Simulation summary

formula, space group, system, theory, remark, result
Lu3Cu3SeS5, P31m, -, hybrid DFT (HSE06), doubtful, conduction-band effective mass 0.76 m0
ZrNiAuSi2, I-4m2, -, SevenNet-0 (machine-learned potential), -, atomic volume 16 Å^3/atom
ordered In0.6Al0.4Sb0.4As0.6, Imm2, -, DFT (r2SCAN), -, E_f -0.4 eV/atom
V2GaGe, P63/mmc, -, r2SCAN+SOC, -, E_f 0.1 eV/atom
AuPbBi, F-43m, -, WC, "doubtful: the k-mesh, or the interpolation on it, may be too coarse", Fermi velocity averaged over the Fermi surface 7.992 10⁵ m/s
WMo2TiSe8, P3m1, +2.4% strain applied along the [11-20] axis, rVV10, -, mean density of states in a window of roughly ±0.4 eV centred on EF 0.198 states/eV per atom; strain-induced change in total energy 4.907 meV/atom; applied uniaxial stress (σ > 0 for tension) 2.959 GPa
TlIn4I5, R-3m, -, DFT-PBEsol, doubtful, conduction-band effective mass 0.24 m0
ScPd5Ge2, Immm, on the lattice of YPd5Ge2, DFT-PBEsol, -, mean density of states in a window of roughly ±0.2 eV centred on EF 0.482 states/eV per atom
Ba3ScRu2O9, P-3m1, -, MACE-MPA-0 (machine-learned potential), -, frequency of the lowest Γ-point optical mode (negative values denote imaginary frequencies) 97.06 cm^-1
TaNi3Ge2, P63/mmc, -, PET-OMat-S (machine-learned potential), -, E_f -0.3 eV/atom
C3H6N10Te3, P1, P = 2 GPa, DFT (r2SCAN), -, mean density of states in a window of roughly ±0.4 eV centred on EF 0.130 states/eV per atom
IrPbTe4, P2/m, -, r2SCAN+rVV10, -, E_f -0.2 eV/atom
Ag2P2O7, C2/m, -, MACE-MPA-0 (machine-learned potential), -, Hill-averaged shear modulus GH 22.49 GPa; Hill-averaged Young's modulus 57.65 GPa; Poisson's ratio from the Hill-averaged bulk and shear moduli 0.281; aggregate compressional wave velocity VP 4.158 km/s; vt (polycrystal) 2.293 km/s; Debye temperature from elastic constants 317.6 K
Ag2AuSbTe4, I-42m, -, HSE03, -, theoretical bandgap energy 0.0 eV
Ni4B3, Pnma, at 3 GPa, DFT (LDA), -, mean density of states in a window of roughly ±0.4 eV centred on EF 0.342 states/eV per atom
Sr2Ca2SiGe, Imma, -1.5% biaxial strain in the (001) plane, DFT (r2SCAN), -, reciprocal of the direction-averaged inverse hole effective mass 0.362 m0; strain-induced change in total energy 2.489 meV/atom; average of the two in-plane principal stresses (tension taken as positive) -0.818 GPa